{"compound": "ZnSO4", "space_group": "I-4", "system": "(100) face", "method": "r2SCAN+rVV10", "surface energy [J/m2]": 0.56}
{"compound": "Pd2La2Ge", "space_group": "C2/c", "system": "(11-3) face", "method": "r2SCAN", "surface energy [J/m2]": 1.02}
{"compound": "GaLa5", "space_group": "C2/m", "system": "(001) face", "method": "r2SCAN", "surface energy [J/m2]": 0.74}
{"compound": "Hg2CuBS4", "space_group": "I-4", "system": "(114) face", "method": "r2SCAN", "surface energy [J/m2]": 0.40}
{"compound": "Bi3Sr2", "space_group": "Pnna", "system": "(110) face", "method": "r2SCAN", "surface energy [J/m2]": 0.39}
{"compound": "ScPdGe", "space_group": "P-62m", "system": "(10-10) surface", "method": "r2SCAN", "surface energy [J/m2]": 1.64}
{"compound": "HgAgTlSe3", "space_group": "Cm", "system": "(20-1) face", "method": "r2SCAN", "surface energy [J/m2]": 0.25}
{"compound": "MgSbF5", "space_group": "Pnma", "system": "(001) surface", "method": "r2SCAN", "surface energy [J/m2]": 0.23}
{"compound": "Ga2AlN3", "space_group": "Imm2", "system": "(010) surface", "method": "PBEsol", "surface energy [J/m2]": 1.95}
{"compound": "Ta4CN", "space_group": "C2/m", "system": "(100) face", "method": "r2SCAN", "surface energy [J/m2]": 3.08}
{"compound": "Ag2HgGeSe4", "space_group": "I-42m", "system": "(101) surface", "method": "r2SCAN", "surface energy [J/m2]": 0.25}
{"compound": "Ga2Fe3Tc4", "space_group": "P-1", "system": "(010) face", "method": "r2SCAN", "surface energy [J/m2]": 2.11}
{"compound": "Ni9ScLu2", "space_group": "R3m", "system": "(11-23) face", "method": "r2SCAN", "surface energy [J/m2]": 2.17}
{"compound": "TaXe8I7F56", "space_group": "I4", "system": "(110) face", "method": "r2SCAN+rVV10", "surface energy [J/m2]": 0.16}
{"compound": "Sn3K4Se8", "space_group": "Ccce", "system": "(100) face", "method": "r2SCAN+rVV10", "surface energy [J/m2]": 0.26}
{"compound": "Sr2SBr2", "space_group": "P-3m1", "system": "(0001) face", "method": "r2SCAN+rVV10", "surface energy [J/m2]": 0.09}
{"compound": "CuLi3F6", "space_group": "R-3", "system": "(14-50) face", "method": "r2SCAN+U+rVV10", "surface energy [J/m2]": 0.62}
{"compound": "Al7Mg6", "space_group": "R-3m", "system": "(0001) face", "method": "r2SCAN", "surface energy [J/m2]": 0.76}
{"compound": "SnCsTeSe2", "space_group": "P-1", "system": "(-111) face", "method": "r2SCAN+rVV10", "surface energy [J/m2]": 0.31}
{"compound": "Cr3C2", "space_group": "Cmcm", "system": "(001) surface", "method": "r2SCAN", "surface energy [J/m2]": 2.18}
{"compound": "Au2La6N", "space_group": "P21/c", "system": "(10-2) face", "method": "r2SCAN", "surface energy [J/m2]": 0.77}
{"compound": "In3Hg8K3", "space_group": "Immm", "system": "(121) face", "method": "r2SCAN+rVV10", "surface energy [J/m2]": 0.50}
{"compound": "Y2Ga3Al3(BO3)8", "space_group": "P1", "system": "(01-1) surface", "method": "r2SCAN", "surface energy [J/m2]": 0.96}
{"compound": "anatase TiO2", "space_group": "I41/amd", "system": "(100) face", "method": "r2SCAN+U+rVV10", "surface energy [J/m2]": 0.96, "observed": "TiO2 (anatase, I41/amd): mean surface energy = 0.7 J/m²"}